{"formula": "orthorhombic lithium hafnium hydride (LiHf2H6)", "sg": "Immm", "xc": "r2SCAN", "crystallographic density Dx [g cm⁻³]": 8.09, "signed distance to the hull of all other phases (positive above) [meV per atom]": -2, "atomization energy per atom [eV atom⁻¹]": 3.65, "DOS at the Fermi level [per eV per atom]": 0.17}
{"formula": "Sc6Sb5Se", "sg": "C2/m", "xc": "r2SCAN", "formation energy from the elements [eV atom⁻¹]": -1.24}